Relaxed structures from a DFT study of P on Si's site at the Si core of the basal 90° Shockley partial in SiC (P63mc)

They can include metastable forms and reference structures, such as a clean host or a free molecule. Learned potentials proposed many of the starting structures, and made any amorphous part.

The defect in the dipole's cell (C448PSi447, charge +1), relaxed in r2SCAN:
896
Lattice="19.5304 -20.1947 -1.4829 17.7455 20.1947 1.5496 0 0 12.3107" pbc="T T T"
C 7.01 -2.979 -0.085
Si 5.333 -2.254 -0.105
C 19.104 -17.969 -0.038
Si 20.904 -17.345 -0.038
C 20.984 -15.451 -0.013
C 15.69 -15.423 -0.017
Si 17.466 -14.799 -0.011
Si 22.778 -14.827 -0.005
C 17.499 -12.907 0.012
C 22.815 -12.921 0.022
Si 15.737 -12.275 0.013
Si 21.043 -12.286 0.02
Si 26.389 -12.315 0.046
C 10.429 -10.417 0.023
C 15.736 -10.397 0.032
C 21.052 -10.391 0.04
Si 13.963 -9.778 0.033
Si 19.272 -9.76 0.041
Si 24.619 -9.749 0.049
C 8.648 -7.952 0.005
Si 10.42 -7.356 0.038
C 31.809 -5.309 0.026
Si 6.934 -4.852 -0.033
Si 28.175 -4.586 0.037
C 33.731 -2.808 -0.01
C 28.16 -2.602 0.002
Si 31.967 -2.147 -0.025
C 26.399 -10.396 0.052
C 13.941 -7.901 0.052
C 19.25 -7.864 0.061
C 24.615 -7.831 0.065
C 29.972 -7.823 0.052
Si 15.696 -7.258 0.061
Si 21.021 -7.232 0.067
Si 26.397 -7.182 0.067
C 10.412 -5.508 0.062
C 15.644 -5.375 0.087
C 20.967 -5.34 0.089
C 26.381 -5.257 0.081
Si 12.138 -4.818 0.086
Si 17.391 -4.728 0.092
Si 22.735 -4.696 0.096
C 12.083 -2.934 0.134
C 17.277 -2.835 0.117
C 22.62 -2.801 0.127
Si 15.48 -2.219 0.127
Si 20.79 -2.189 0.121
Si 26.218 -2.089 0.133
C 20.578 -0.305 0.141
Si 18.768 0.323 0.131
Si 10.32 -2.407 0.157
C 15.255 -0.334 0.154
Si 13.427 0.279 0.2
Si 24.04 0.368 0.196
C 25.855 -0.225 0.301
C 9.896 -0.574 0.453
C 8.309 -0.558 1.1
C 29.607 -0.168 1.265
C 4.436 -2.876 1.446
Si 7.889 -2.391 1.441
Si 2.713 -2.214 1.448
C 2.93 -0.318 1.409
Si 4.76 0.293 1.363
Si 31.427 0.4 1.416
C 4.938 2.184 1.427
Si 6.779 2.767 1.437
Si 18.249 -17.331 1.504
C 23.657 -15.471 1.53
C 18.329 -15.441 1.525
Si 14.836 -14.774 1.527
Si 20.113 -14.811 1.53
C 14.857 -12.894 1.549
Si 7.766 -7.35 1.538
C 7.779 -5.495 1.521
C 30.99 -2.746 1.527
Si 34.669 -2.185 1.523
Si 29.197 -2.061 1.495
C 34.878 -0.29 1.485
Si 36.686 0.334 1.497
C 31.59 2.28 1.496
Si 33.37 2.887 1.51
Si 28.16 3.018 1.538
C 6.821 4.676 1.493
C 28.184 4.859 1.533
Si 29.951 5.452 1.539
Si 10.43 10.438 1.544
C 15.799 12.311 1.529
C 21.1 12.283 1.533
Si 17.584 12.932 1.526
Si 22.871 12.887 1.535
Si 12.241 12.976 1.528
C 17.643 14.825 1.504
C 22.908 14.763 1.51
Si 14.099 15.486 1.501
Si 19.435 15.452 1.499
C 19.553 17.349 1.467
Si 17.811 17.996 1.467
C 20.151 -12.913 1.554
C 25.488 -12.945 1.577
Si 13.093 -12.27 1.55
Si 18.384 -12.282 1.555
Si 23.713 -12.296 1.567
C 13.088 -10.406 1.567
C 18.388 -10.394 1.575
C 23.725 -10.389 1.584
Si 11.313 -9.806 1.566
Si 16.614 -9.764 1.576
Si 21.942 -9.755 1.583
Si 27.291 -9.749 1.594
C 11.301 -7.946 1.577
C 16.587 -7.875 1.597
C 21.927 -7.851 1.603
C 27.295 -7.818 1.602
Si 13.053 -7.297 1.593
Si 18.351 -7.243 1.603
Si 23.705 -7.212 1.608
Si 29.079 -7.174 1.59
C 13.018 -5.424 1.62
C 18.294 -5.355 1.627
C 23.664 -5.311 1.629
C 29.09 -5.233 1.576
Si 9.541 -4.917 1.602
Si 14.751 -4.752 1.63
Si 20.052 -4.715 1.633
Si 30.921 -4.657 1.563
Si 25.442 -4.65 1.632
C 10.511 2.085 1.649
C 21.251 2.228 1.647
C 26.432 2.384 1.641
Si 12.304 2.769 1.649
Si 17.7 2.838 1.642
Si 22.986 2.877 1.648
C 12.237 4.673 1.605
C 17.615 4.726 1.612
C 22.923 4.759 1.611
Si 8.627 5.287 1.561
Si 14.021 5.332 1.604
Si 19.378 5.365 1.608
Si 24.662 5.431 1.597
C 8.636 7.22 1.555
C 13.992 7.24 1.579
C 19.34 7.258 1.584
C 24.644 7.298 1.577
C 29.954 7.318 1.558
Si 12.204 7.864 1.57
Si 17.558 7.88 1.579
Si 22.868 7.895 1.579
Si 28.181 7.923 1.562
C 12.206 9.78 1.551
C 17.55 9.771 1.557
C 22.857 9.765 1.562
Si 15.776 10.408 1.551
Si 21.088 10.397 1.556
Si 26.397 10.381 1.566
C 9.557 -3.087 1.667
C 14.651 -2.859 1.663
C 19.934 -2.821 1.657
C 25.35 -2.747 1.67
Si 12.867 -2.26 1.683
Si 18.123 -2.202 1.658
Si 23.483 -2.162 1.671
C 17.921 -0.316 1.672
C 23.225 -0.281 1.722
Si 16.105 0.309 1.684
Si 21.417 0.338 1.683
C 15.939 2.202 1.652
C 12.577 -0.377 1.765
Si 10.705 0.186 1.893
Si 26.619 0.541 1.89
Si 7.493 0.207 2.746
Si 28.823 0.555 2.813
C 5.619 -0.36 2.873
C 19.103 -17.97 3.04
Si 20.903 -17.345 3.04
Si 6.934 -4.852 3.045
C 7.01 -2.979 2.993
Si 5.332 -2.254 2.973
C 32.227 -0.26 2.97
Si 2.074 0.321 2.956
Si 34.037 0.352 3.018
C 7.685 2.105 2.967
C 2.241 2.213 2.979
C 34.206 2.24 3.045
C 29.013 2.394 3.042
Si 4.057 2.826 2.974
Si 30.773 2.949 3.046
Si 5.931 5.332 3.033
C 14.974 14.843 3.043
C 20.288 14.807 3.043
Si 22.07 15.422 3.04
Si 16.778 15.465 3.039
C 16.893 17.364 3.012
C 20.984 -15.451 3.065
C 15.69 -15.424 3.061
Si 17.466 -14.8 3.067
Si 22.778 -14.827 3.072
C 17.5 -12.908 3.089
C 22.815 -12.921 3.099
Si 15.738 -12.274 3.091
Si 21.043 -12.286 3.098
Si 26.389 -12.315 3.123
C 10.428 -10.417 3.101
C 15.736 -10.396 3.11
C 21.052 -10.391 3.118
C 26.399 -10.396 3.13
Si 13.963 -9.778 3.111
Si 19.272 -9.76 3.118
Si 24.619 -9.749 3.127
C 8.647 -7.953 3.083
C 13.941 -7.9 3.13
C 19.25 -7.863 3.139
C 24.615 -7.83 3.143
C 29.972 -7.823 3.129
Si 10.42 -7.356 3.115
Si 15.696 -7.258 3.139
Si 21.021 -7.232 3.145
Si 26.398 -7.18 3.145
C 10.412 -5.508 3.14
C 31.81 -5.312 3.102
Si 28.177 -4.58 3.114
C 33.731 -2.809 3.067
C 28.167 -2.595 3.076
Si 31.965 -2.15 3.054
Si 9.545 2.692 3.139
C 9.528 4.627 3.119
C 14.936 4.71 3.15
C 25.548 4.829 3.135
C 30.814 4.817 3.071
Si 11.321 5.297 3.134
Si 16.709 5.354 3.146
Si 22.03 5.382 3.146
Si 27.301 5.464 3.09
C 11.311 7.221 3.111
C 16.672 7.252 3.121
C 21.997 7.266 3.122
C 27.297 7.322 3.097
Si 9.531 7.865 3.095
Si 14.884 7.873 3.115
Si 20.219 7.884 3.119
Si 25.52 7.912 3.112
C 9.537 9.79 3.083
C 14.882 9.774 3.093
C 20.208 9.767 3.098
C 25.512 9.771 3.105
Si 13.105 10.417 3.086
Si 18.438 10.404 3.092
Si 23.737 10.386 3.099
C 13.125 12.332 3.069
C 18.457 12.3 3.069
C 23.739 12.258 3.079
Si 14.92 12.945 3.065
Si 20.234 12.918 3.067
C 15.644 -5.375 3.164
C 20.967 -5.339 3.167
C 26.382 -5.255 3.159
Si 12.138 -4.818 3.163
Si 17.391 -4.728 3.17
Si 22.735 -4.695 3.175
C 12.083 -2.934 3.212
C 17.277 -2.835 3.195
C 22.62 -2.8 3.205
Si 10.32 -2.407 3.235
Si 15.48 -2.219 3.204
Si 20.79 -2.188 3.199
Si 26.221 -2.078 3.212
C 15.256 -0.334 3.232
C 20.579 -0.304 3.218
Si 18.769 0.323 3.209
C 13.246 2.171 3.201
C 18.607 2.215 3.185
C 23.868 2.258 3.192
Si 15.019 2.818 3.185
Si 20.356 2.851 3.181
Si 25.567 2.971 3.18
C 20.277 4.737 3.152
Si 13.427 0.279 3.277
Si 24.045 0.369 3.277
C 25.842 -0.221 3.382
C 9.896 -0.574 3.531
C 8.309 -0.558 4.178
C 29.621 -0.197 4.372
Si 4.759 0.293 4.44
C 4.436 -2.876 4.524
Si 7.889 -2.391 4.519
Si 2.712 -2.214 4.526
C 2.929 -0.318 4.487
Si 31.412 0.389 4.5
C 4.938 2.184 4.505
Si 6.779 2.767 4.515
C 19.553 17.349 4.545
Si 17.81 17.996 4.545
C 18.005 19.892 4.518
Si 18.248 -17.332 4.581
C 23.657 -15.471 4.607
C 18.329 -15.441 4.602
Si 14.836 -14.774 4.603
Si 20.112 -14.811 4.607
C 14.858 -12.894 4.626
C 20.151 -12.913 4.632
Si 13.093 -12.269 4.627
Si 18.384 -12.282 4.632
Si 23.713 -12.296 4.644
C 13.088 -10.406 4.645
Si 11.313 -9.806 4.643
Si 7.766 -7.35 4.615
C 7.779 -5.495 4.598
Si 30.923 -4.661 4.64
C 30.997 -2.758 4.605
Si 34.668 -2.185 4.6
Si 29.209 -2.056 4.577
C 34.875 -0.291 4.562
Si 36.683 0.334 4.574
C 31.588 2.275 4.573
Si 33.365 2.885 4.587
Si 28.166 3.023 4.606
C 6.82 4.676 4.571
C 28.181 4.867 4.617
Si 8.627 5.287 4.639
Si 29.951 5.454 4.616
C 8.636 7.22 4.633
C 29.955 7.32 4.636
Si 12.204 7.864 4.648
Si 28.181 7.922 4.639
C 12.206 9.78 4.628
C 17.55 9.771 4.635
C 22.857 9.765 4.64
Si 10.43 10.438 4.621
Si 15.776 10.408 4.628
Si 21.088 10.397 4.634
Si 26.397 10.38 4.643
C 15.799 12.311 4.607
C 21.099 12.283 4.611
Si 17.584 12.932 4.604
Si 22.871 12.887 4.612
Si 12.241 12.975 4.605
C 17.643 14.825 4.582
C 22.908 14.763 4.588
Si 14.098 15.486 4.579
Si 19.435 15.452 4.577
C 25.488 -12.945 4.654
C 18.388 -10.394 4.653
C 23.725 -10.389 4.661
Si 16.614 -9.764 4.654
Si 21.942 -9.755 4.661
Si 27.291 -9.748 4.672
C 11.301 -7.946 4.655
C 16.588 -7.875 4.675
C 21.927 -7.851 4.68
C 27.295 -7.818 4.679
Si 13.053 -7.297 4.671
Si 18.351 -7.243 4.681
Si 23.705 -7.211 4.685
Si 29.078 -7.172 4.667
C 13.018 -5.424 4.698
C 18.294 -5.355 4.704
C 23.664 -5.31 4.706
C 29.091 -5.233 4.654
Si 9.541 -4.917 4.68
Si 14.751 -4.752 4.708
Si 20.052 -4.714 4.711
Si 25.443 -4.648 4.71
C 9.557 -3.087 4.745
C 14.651 -2.859 4.741
C 19.934 -2.821 4.735
C 25.351 -2.746 4.748
Si 18.124 -2.202 4.735
Si 23.484 -2.159 4.749
C 17.922 -0.316 4.75
C 10.511 2.085 4.727
C 15.939 2.202 4.729
C 21.25 2.229 4.726
C 26.433 2.387 4.717
Si 12.304 2.769 4.726
Si 17.701 2.837 4.72
Si 22.985 2.877 4.725
C 12.237 4.673 4.683
C 17.616 4.726 4.69
C 22.923 4.76 4.689
Si 14.021 5.332 4.682
Si 19.379 5.365 4.686
Si 24.663 5.432 4.674
C 13.992 7.24 4.657
C 19.34 7.257 4.662
C 24.644 7.3 4.655
Si 17.558 7.88 4.657
Si 22.869 7.895 4.657
Si 12.867 -2.26 4.76
C 12.577 -0.377 4.843
C 23.22 -0.28 4.801
Si 16.106 0.309 4.762
Si 21.417 0.338 4.762
Si 10.705 0.186 4.971
Si 26.621 0.543 4.964
Si 7.493 0.207 5.824
Si 28.83 0.547 5.884
C 5.619 -0.36 5.951
Si 2.072 0.321 6.034
C 7.685 2.105 6.044
C 19.102 -17.97 6.118
Si 20.903 -17.345 6.118
C 20.984 -15.451 6.143
C 15.69 -15.424 6.138
Si 17.466 -14.8 6.144
Si 6.934 -4.852 6.122
C 7.01 -2.979 6.071
C 33.733 -2.811 6.145
Si 5.332 -2.254 6.05
Si 31.968 -2.152 6.13
C 32.233 -0.262 6.052
Si 34.035 0.351 6.097
C 2.24 2.213 6.057
C 34.206 2.24 6.123
C 29.012 2.392 6.118
Si 4.057 2.826 6.052
Si 30.771 2.946 6.119
C 30.814 4.816 6.148
Si 5.931 5.332 6.111
C 13.125 12.331 6.146
C 18.457 12.3 6.147
Si 14.92 12.944 6.142
Si 20.234 12.918 6.145
C 14.974 14.843 6.121
C 20.288 14.807 6.121
Si 22.07 15.422 6.118
Si 16.778 15.465 6.116
C 16.892 17.364 6.089
Si 22.778 -14.827 6.15
C 17.5 -12.908 6.167
C 22.815 -12.921 6.177
Si 15.738 -12.274 6.168
Si 21.042 -12.286 6.175
Si 26.389 -12.315 6.201
C 10.428 -10.417 6.179
C 15.736 -10.396 6.188
C 21.052 -10.391 6.195
C 26.399 -10.396 6.207
Si 13.963 -9.778 6.188
Si 19.272 -9.76 6.196
Si 24.619 -9.749 6.205
C 8.648 -7.952 6.161
C 13.941 -7.9 6.207
C 19.25 -7.863 6.217
C 24.615 -7.83 6.221
C 29.972 -7.823 6.207
Si 10.419 -7.356 6.193
Si 15.696 -7.258 6.217
Si 21.021 -7.232 6.222
Si 26.398 -7.18 6.222
C 10.412 -5.508 6.218
C 15.644 -5.375 6.242
C 20.968 -5.339 6.245
C 26.382 -5.255 6.237
C 31.811 -5.316 6.181
Si 12.138 -4.818 6.241
Si 17.391 -4.728 6.248
Si 28.177 -4.579 6.191
C 28.168 -2.6 6.157
Si 9.545 2.692 6.217
C 9.528 4.627 6.196
C 14.936 4.71 6.228
C 20.277 4.737 6.23
C 25.547 4.831 6.214
Si 11.321 5.297 6.212
Si 16.709 5.354 6.224
Si 22.03 5.382 6.224
Si 27.3 5.47 6.167
C 11.311 7.221 6.189
C 16.672 7.252 6.199
C 21.997 7.266 6.2
C 27.296 7.326 6.177
Si 9.531 7.865 6.172
Si 14.884 7.873 6.193
Si 20.219 7.884 6.197
Si 25.52 7.913 6.19
C 9.537 9.79 6.161
C 14.882 9.774 6.171
C 20.208 9.767 6.176
C 25.511 9.772 6.184
Si 13.105 10.417 6.164
Si 18.438 10.404 6.17
Si 23.737 10.386 6.176
C 23.739 12.258 6.156
Si 22.736 -4.695 6.252
C 12.083 -2.934 6.289
C 17.277 -2.835 6.272
C 22.621 -2.799 6.283
Si 10.32 -2.407 6.312
Si 15.48 -2.219 6.282
Si 20.791 -2.188 6.277
Si 26.224 -2.079 6.288
C 15.256 -0.334 6.309
C 20.58 -0.304 6.298
Si 18.769 0.323 6.287
C 13.246 2.171 6.278
C 18.607 2.215 6.263
C 23.868 2.259 6.27
Si 15.019 2.818 6.263
Si 20.357 2.851 6.26
Si 25.568 2.973 6.251
Si 13.427 0.279 6.355
Si 24.045 0.37 6.352
C 25.841 -0.222 6.459
C 9.896 -0.574 6.608
C 8.309 -0.558 7.255
C 29.625 -0.198 7.468
Si 4.76 0.293 7.518
C 4.436 -2.876 7.601
Si 7.889 -2.391 7.596
Si 2.713 -2.214 7.604
C 2.929 -0.318 7.564
C 34.87 -0.291 7.644
Si 31.413 0.389 7.577
C 4.938 2.184 7.583
C 31.589 2.275 7.65
Si 6.779 2.767 7.592
C 6.82 4.676 7.649
C 19.552 17.35 7.623
Si 17.809 17.996 7.623
C 18.002 19.892 7.596
Si 18.248 -17.332 7.659
C 23.657 -15.471 7.685
C 18.328 -15.441 7.68
Si 14.837 -14.773 7.68
Si 20.112 -14.811 7.685
C 14.858 -12.893 7.703
C 20.151 -12.913 7.709
C 25.488 -12.945 7.732
Si 13.093 -12.269 7.705
Si 18.384 -12.282 7.71
Si 23.713 -12.296 7.722
C 13.088 -10.406 7.723
C 18.388 -10.394 7.73
C 23.725 -10.389 7.739
Si 11.313 -9.805 7.721
Si 16.614 -9.764 7.732
Si 21.942 -9.755 7.739
Si 27.291 -9.749 7.75
C 11.301 -7.945 7.732
Si 7.766 -7.35 7.693
Si 13.053 -7.297 7.748
Si 29.079 -7.173 7.745
C 7.779 -5.495 7.676
C 29.091 -5.234 7.732
Si 30.924 -4.662 7.717
C 30.997 -2.759 7.682
Si 34.667 -2.186 7.678
Si 29.21 -2.058 7.655
Si 36.681 0.334 7.654
Si 33.365 2.885 7.663
Si 28.168 3.027 7.672
C 28.181 4.87 7.694
Si 8.627 5.287 7.716
Si 29.951 5.455 7.691
C 8.636 7.22 7.71
C 13.992 7.24 7.735
C 19.34 7.258 7.739
C 24.645 7.298 7.734
C 29.955 7.32 7.713
Si 12.204 7.864 7.725
Si 17.558 7.88 7.734
Si 22.869 7.894 7.735
Si 28.181 7.923 7.717
C 12.206 9.78 7.706
C 17.55 9.771 7.712
C 22.857 9.765 7.718
Si 10.429 10.438 7.699
Si 15.776 10.408 7.706
Si 21.088 10.397 7.711
Si 26.397 10.381 7.721
C 15.799 12.311 7.685
C 21.099 12.283 7.689
Si 17.584 12.932 7.682
Si 22.871 12.887 7.69
Si 12.241 12.974 7.683
C 17.643 14.825 7.659
C 22.908 14.763 7.666
Si 14.099 15.484 7.657
Si 19.434 15.452 7.654
C 16.587 -7.875 7.752
C 21.928 -7.851 7.758
C 27.295 -7.818 7.757
Si 18.351 -7.243 7.759
Si 23.706 -7.211 7.763
C 13.018 -5.424 7.776
C 18.294 -5.355 7.782
C 23.665 -5.31 7.784
Si 9.541 -4.917 7.758
Si 14.751 -4.752 7.786
Si 20.052 -4.715 7.788
Si 25.443 -4.649 7.787
C 9.557 -3.087 7.822
C 14.651 -2.859 7.819
C 19.933 -2.821 7.813
C 25.353 -2.746 7.826
Si 12.867 -2.26 7.838
Si 18.123 -2.202 7.813
Si 23.485 -2.16 7.826
C 17.921 -0.316 7.827
Si 16.105 0.309 7.839
Si 21.418 0.339 7.842
C 10.511 2.085 7.804
C 15.939 2.202 7.807
C 21.252 2.229 7.805
C 26.434 2.391 7.792
Si 12.304 2.769 7.804
Si 17.7 2.838 7.797
Si 22.987 2.877 7.802
C 12.237 4.673 7.76
C 17.615 4.726 7.768
C 22.924 4.759 7.768
Si 14.021 5.332 7.76
Si 19.379 5.365 7.764
Si 24.664 5.43 7.752
C 12.577 -0.377 7.92
C 23.227 -0.28 7.882
Si 10.705 0.186 8.048
Si 26.622 0.548 8.029
Si 7.493 0.207 8.902
Si 28.82 0.565 8.943
C 5.619 -0.36 9.028
C 7.01 -2.979 9.148
Si 5.332 -2.254 9.128
C 32.216 -0.262 9.139
Si 2.074 0.321 9.111
C 7.685 2.105 9.122
C 2.241 2.213 9.134
Si 4.057 2.826 9.13
C 19.103 -17.969 9.195
Si 20.904 -17.345 9.195
C 20.984 -15.451 9.22
C 15.69 -15.423 9.216
Si 17.466 -14.799 9.222
Si 22.778 -14.827 9.228
C 17.499 -12.907 9.245
Si 15.738 -12.275 9.246
C 8.648 -7.952 9.238
Si 6.934 -4.852 9.2
C 33.73 -2.808 9.225
C 28.171 -2.597 9.237
Si 31.964 -2.152 9.207
Si 34.032 0.351 9.179
C 34.205 2.24 9.201
C 29.015 2.4 9.189
Si 30.776 2.951 9.191
C 30.815 4.818 9.224
Si 5.931 5.332 9.189
Si 27.302 5.466 9.244
C 9.537 9.79 9.238
C 14.882 9.774 9.249
Si 13.105 10.417 9.242
Si 18.438 10.404 9.247
C 13.125 12.331 9.225
C 18.457 12.3 9.225
C 23.739 12.258 9.234
Si 14.92 12.945 9.22
Si 20.234 12.918 9.223
C 14.974 14.843 9.2
C 20.288 14.807 9.199
Si 22.07 15.422 9.195
Si 16.778 15.465 9.194
C 16.892 17.364 9.168
C 22.815 -12.921 9.255
Si 21.043 -12.286 9.253
Si 26.389 -12.315 9.279
C 10.429 -10.417 9.257
C 15.736 -10.397 9.266
C 21.052 -10.391 9.273
C 26.399 -10.396 9.285
Si 13.963 -9.778 9.266
Si 19.272 -9.76 9.274
Si 24.619 -9.749 9.282
C 13.941 -7.9 9.285
C 19.25 -7.864 9.294
C 24.615 -7.83 9.298
C 29.972 -7.823 9.285
Si 10.42 -7.356 9.271
Si 15.696 -7.258 9.294
Si 21.021 -7.232 9.3
Si 26.398 -7.181 9.299
C 10.412 -5.508 9.295
C 15.644 -5.375 9.32
C 20.967 -5.34 9.322
C 26.383 -5.255 9.314
C 31.81 -5.312 9.261
Si 12.138 -4.818 9.319
Si 17.391 -4.728 9.325
Si 22.735 -4.696 9.329
Si 28.179 -4.581 9.269
C 18.607 2.215 9.341
Si 9.545 2.692 9.295
Si 15.019 2.818 9.341
Si 20.356 2.852 9.337
Si 25.574 2.968 9.326
C 9.528 4.627 9.274
C 14.936 4.71 9.305
C 20.277 4.737 9.308
C 25.551 4.825 9.296
Si 11.321 5.297 9.289
Si 16.709 5.354 9.301
Si 22.029 5.382 9.301
C 11.311 7.221 9.266
C 16.671 7.252 9.277
C 21.997 7.266 9.278
C 27.297 7.323 9.256
Si 9.531 7.865 9.25
Si 14.884 7.873 9.27
Si 20.219 7.884 9.275
Si 25.52 7.913 9.268
C 20.207 9.767 9.254
C 25.512 9.771 9.261
Si 23.737 10.386 9.254
C 12.083 -2.934 9.367
C 17.277 -2.835 9.35
C 22.62 -2.801 9.36
Si 10.32 -2.407 9.39
Si 15.48 -2.219 9.36
Si 20.79 -2.189 9.354
Si 26.226 -2.086 9.367
C 15.255 -0.334 9.387
C 20.577 -0.305 9.374
Si 13.427 0.279 9.433
Si 18.768 0.323 9.364
Si 24.045 0.372 9.435
C 13.246 2.171 9.356
C 23.874 2.259 9.351
C 25.865 -0.22 9.544
C 9.896 -0.574 9.686
C 8.309 -0.558 10.333
C 2.93 -0.318 10.641
C 29.571 -0.151 10.6
Si 4.76 0.293 10.595
Si 18.25 -17.331 10.737
C 4.436 -2.876 10.679
Si 7.889 -2.391 10.674
Si 2.713 -2.214 10.681
Si 29.192 -2.064 10.747
C 34.877 -0.29 10.718
Si 36.685 0.334 10.73
Si 31.416 0.401 10.665
C 4.938 2.184 10.66
C 31.589 2.28 10.727
Si 6.779 2.767 10.67
Si 33.37 2.887 10.741
Si 28.176 3.025 10.74
C 6.821 4.676 10.726
C 17.643 14.825 10.737
C 22.908 14.763 10.743
Si 14.098 15.485 10.735
Si 19.435 15.452 10.732
C 19.552 17.349 10.7
Si 17.81 17.996 10.7
C 18.004 19.892 10.673
C 23.657 -15.471 10.763
C 18.329 -15.44 10.758
Si 14.836 -14.776 10.759
Si 20.113 -14.811 10.763
C 14.855 -12.896 10.781
C 20.151 -12.913 10.787
C 25.488 -12.945 10.81
Si 13.092 -12.27 10.783
Si 18.384 -12.282 10.788
Si 23.713 -12.296 10.8
C 13.088 -10.406 10.801
C 18.388 -10.394 10.808
C 23.725 -10.389 10.816
Si 11.313 -9.805 10.799
Si 16.614 -9.764 10.809
Si 21.942 -9.755 10.816
Si 27.291 -9.749 10.827
C 11.302 -7.946 10.81
C 16.588 -7.875 10.83
C 21.927 -7.851 10.835
C 27.295 -7.818 10.835
Si 7.766 -7.35 10.771
Si 13.053 -7.297 10.826
Si 18.351 -7.243 10.836
Si 23.705 -7.212 10.841
Si 29.079 -7.174 10.822
C 7.779 -5.495 10.754
C 29.09 -5.234 10.81
Si 9.541 -4.917 10.835
Si 30.92 -4.657 10.795
C 30.986 -2.744 10.761
Si 34.669 -2.185 10.756
C 12.237 4.673 10.838
C 17.615 4.726 10.846
C 22.923 4.76 10.845
C 28.184 4.861 10.777
Si 8.627 5.287 10.794
Si 14.021 5.332 10.837
Si 19.378 5.366 10.841
Si 24.662 5.432 10.829
Si 29.953 5.454 10.768
C 8.636 7.22 10.788
C 13.992 7.24 10.812
C 19.34 7.258 10.817
C 24.644 7.299 10.811
C 29.955 7.318 10.791
Si 12.204 7.864 10.803
Si 17.558 7.88 10.812
Si 22.868 7.895 10.813
Si 28.181 7.923 10.795
C 12.206 9.78 10.784
C 17.55 9.771 10.79
C 22.857 9.765 10.796
Si 10.43 10.437 10.777
Si 15.776 10.408 10.784
Si 21.088 10.397 10.789
Si 26.397 10.381 10.799
C 15.799 12.311 10.763
C 21.099 12.283 10.766
Si 17.584 12.932 10.76
Si 22.871 12.887 10.768
Si 12.241 12.975 10.762
C 13.018 -5.424 10.853
C 18.294 -5.355 10.86
C 23.664 -5.311 10.861
Si 14.751 -4.752 10.863
Si 20.052 -4.715 10.866
Si 25.442 -4.651 10.864
C 9.557 -3.087 10.9
C 14.651 -2.859 10.896
C 19.933 -2.822 10.89
C 25.35 -2.748 10.901
Si 12.867 -2.26 10.916
Si 18.123 -2.202 10.891
Si 23.482 -2.162 10.903
C 17.921 -0.316 10.905
Si 16.105 0.309 10.917
Si 21.415 0.338 10.916
C 10.511 2.085 10.882
C 15.939 2.202 10.885
C 21.252 2.228 10.881
C 26.451 2.372 10.879
Si 12.304 2.769 10.882
Si 17.7 2.838 10.875
Si 22.985 2.879 10.88
C 12.577 -0.377 10.998
C 23.221 -0.281 10.955
Si 10.705 0.186 11.126
Si 26.583 0.549 11.128
Si 7.493 0.207 11.979
C 5.619 -0.36 12.106
P 28.816 0.572 12.068
C 32.236 -0.258 12.207
Si 2.074 0.321 12.189
C 7.685 2.105 12.2
C 2.241 2.213 12.212
Si 4.057 2.826 12.207
C 16.892 17.364 12.245
Si 34.043 0.352 12.252
C 34.207 2.241 12.278
C 29.018 2.353 12.265
Si 30.79 2.946 12.274
C 30.808 4.81 12.303
Si 5.931 5.332 12.266
Si 27.3 5.467 12.323
C 11.311 7.221 12.344
C 27.296 7.323 12.332
Si 9.531 7.865 12.328
Si 14.884 7.873 12.348
Si 25.52 7.913 12.345
C 9.537 9.79 12.316
C 14.882 9.774 12.326
C 20.208 9.767 12.331
C 25.512 9.771 12.339
Si 13.105 10.417 12.32
Si 18.438 10.404 12.325
Si 23.737 10.386 12.332
C 13.125 12.332 12.303
C 18.457 12.3 12.302
C 23.739 12.258 12.312
Si 14.92 12.945 12.298
Si 20.234 12.918 12.301
C 14.974 14.843 12.277
C 20.288 14.807 12.276
Si 22.07 15.422 12.273
Si 16.778 15.465 12.272
C 13.246 2.171 12.434
C 18.606 2.215 12.418
C 23.872 2.258 12.424
Si 9.545 2.692 12.372
Si 15.019 2.818 12.418
Si 20.356 2.852 12.414
Si 25.57 2.972 12.417
C 9.528 4.627 12.352
C 14.936 4.71 12.383
C 20.277 4.737 12.385
C 25.549 4.827 12.367
Si 11.321 5.297 12.367
Si 16.709 5.354 12.379
Si 22.029 5.382 12.379
C 16.671 7.252 12.354
C 21.996 7.267 12.355
Si 20.219 7.884 12.352
C 18.005 19.892 13.751
